Computed values

At the DD-PBE0 on HSE06 geometries level, the Ga–C complex (Ga$_\text{Al}$–C$_\text{N}$) in 2H-aluminum nitride (charge +1, spin 1, about C1 symmetry, nucleus: Al with 3 N at 1.85 Å and 1 C at 2.15 Å, 2.15 Å from the atom with the most spin) shows a ²⁷Al C$_Q$ of 18.3 MHz and a ∫(ρ↑ − ρ↓) dV over the atom's Voronoi cell of 0.072 electrons.
According to DD-PBE0 on HSE06 geometries, the Si–C complex (Si$_\text{Al}$–C$_\text{Al}$) in α-alumina (charge -1, spin 1/2, about C1 symmetry, nucleus: Al with 6 O at 1.83 to 2.10 Å, 3.13 Å from the atom with the most spin) has a ²⁷Al C$_Q$ of 5.09 MHz and a ∫(ρ↑ − ρ↓) dV over the atom's Voronoi cell of 0.005 electrons.